DFT results

Formula	Case	Method	Remark	Result
2H-WSe2 (P63/mmc) with a substitutional Ru_W density of 6.7×10²⁰ cm⁻³ (4.17% of the W sublattice)	bulk layered material, dopants in the neutral charge state, periodically repeated, pristine-host r2SCAN+rVV10 cell, C2v (mm2) point symmetry at the dopant site, without SOC	HSE06 on r2SCAN+rVV10 geometries	not checked against measurements; another form is close in energy, and other methods may prefer it	shift of the valence band maximum on doping, referenced to the host atomic cores -0.121 eV; spectral weight retained by the valence band edge 78 %; Ru character of the VBM 3.5 %; ΔE_CBM (doped minus undoped, host cores aligned) -0.061 eV; spectral weight retained by the conduction band edge 82 %; fraction of the conduction band edge state on ruthenium 6.4 %
SiGe (space group F-43m) doped with Zn to 1.5×10²¹ cm⁻³ (6.25% substitution of Si)	ordered alloy phase, periodic dopants in the neutral charge state, undoped r2SCAN lattice vectors, spin-orbit effects omitted	LAK on r2SCAN geometries	not checked against measurements	shift of the valence band maximum on doping, referenced to the host atomic cores 0.442 eV; spectral weight retained by the valence band edge 80 %; Zn character of the VBM 8.5 %; ΔE_CBM (doped minus undoped, host cores aligned) 0.169 eV; spectral weight retained by the conduction band edge 97 %; fraction of the conduction band edge state on zinc 1.8 %
Si3Ge (P-4m2) with C on 0.521% of the Si sites (1.9×10²⁰ cm⁻³)	ordered alloy, periodic array of neutral dopants, site beside 4 Si, at the undoped r2SCAN lattice, site symmetry -42m, no spin-orbit coupling	LAK on r2SCAN geometries	not checked against measurements; another form is close in energy, and other methods may prefer it	shift of the valence band maximum on doping, referenced to the host atomic cores 0.000 eV; spectral weight retained by the valence band edge 99 %; C character of the VBM 0.3 %; ΔE_CBM (doped minus undoped, host cores aligned) -0.007 eV; spectral weight retained by the conduction band edge 99 %; fraction of the conduction band edge state on carbon 0.0 %
AlAs (space group F-43m) doped with 3.4×10²⁰ cm⁻³ Sn occupying 1.56% of the Al sublattice	periodically repeated neutral dopants, lattice constants fixed at the undoped r2SCAN values, no SOC	DFT (r2SCAN)	not checked against measurements; its carriers are neither clearly free nor bound	shift of the valence band maximum on doping, referenced to the host atomic cores -0.017 eV; spectral weight retained by the valence band edge 99 %; Sn character of the VBM 0.4 %; ΔE_CBM (doped minus undoped, host cores aligned) -0.027 eV; spectral weight retained by the conduction band edge 99 %; fraction of the conduction band edge state on tin 3.1 %
MgZnO2 (Pmc21) with 6.25% of the O sites occupied by H (2.6×10²¹ cm⁻³)	ordered alloy, periodic array of neutral dopants, site beside 2 Mg and 2 Zn, at the undoped r2SCAN lattice, site symmetry m, no spin-orbit coupling	HSE06 on r2SCAN geometries	not checked against measurements; another form is close in energy, and other methods may prefer it	shift of the valence band maximum on doping, referenced to the host atomic cores -0.149 eV; spectral weight retained by the valence band edge 80 %; H character of the VBM 0.0 %; ΔE_CBM (doped minus undoped, host cores aligned) 0.163 eV; spectral weight retained by the conduction band edge 91 %; fraction of the conduction band edge state on hydrogen 5.7 %
Zn2SnO4 (P4122) with Al on 6.25% of the Zn sites (1.5×10²¹ cm⁻³)	periodic array of neutral dopants, site beside 6 O, at the undoped r2SCAN lattice, site symmetry 2, no spin-orbit coupling	HSE06 on r2SCAN geometries	not checked against measurements	shift of the valence band maximum on doping, referenced to the host atomic cores -0.058 eV; spectral weight retained by the valence band edge 83 %; Al character of the VBM 0.0 %; ΔE_CBM (doped minus undoped, host cores aligned) -0.230 eV; spectral weight retained by the conduction band edge 99 %; fraction of the conduction band edge state on aluminum 1.0 %
InSb (F-43m) with Si on 3.12% of the In sites (4.5×10²⁰ cm⁻³)	periodic array of neutral dopants, at the undoped r2SCAN+rVV10 lattice, no spin-orbit coupling	TASK on r2SCAN geometries	not checked against measurements	shift of the valence band maximum on doping, referenced to the host atomic cores -0.051 eV; spectral weight retained by the valence band edge 98 %; Si character of the VBM 0.2 %; ΔE_CBM (doped minus undoped, host cores aligned) -0.163 eV; spectral weight retained by the conduction band edge 92 %; fraction of the conduction band edge state on silicon 3.3 %
cubic ZnS (F-43m) with In/(In+Zn) = 6.25% (1.6×10²¹ cm⁻³)	periodically repeated neutral dopants, lattice constants fixed at the undoped r2SCAN values, no SOC	DFT (r2SCAN)	not checked against measurements; its carriers are neither clearly free nor bound	shift of the valence band maximum on doping, referenced to the host atomic cores 0.009 eV; spectral weight retained by the valence band edge 96 %; In character of the VBM 0.7 %; valence band edge spin splitting (minority minus majority) 0.030 eV